First-principles data

Within r2SCAN+rVV10, the reaction B-O + H2 → B-H + H-O of one molecule with one B-O bond in boron-doped amorphous silica (4 B per 15 Si, Si<sub>30</sub>B<sub>8</sub>O<sub>72</sub> supercell) (at the saddle point for cleavage of one representative 1.36 Å bond between the attacked B, bound to 3 O, and the leaving O, bridging 1 B and 1 Si at 125°) (remark: the glass is a bond-switching model; the attacked bond doesn't fully break) is found to have a magnitude of the imaginary frequency with all other glass atoms fixed of 1267 1/cm, an internuclear distance r between the attacked boron and the leaving oxygen of 1.58 Å, a separation between the B under attack and the incoming molecule's attacking H of 1.36 Å, a distance between the molecule's attacking and transferred hydrogen atoms of 1.09 Å and a distance between the leaving-group oxygen and the transferring hydrogen of 1.20 Å.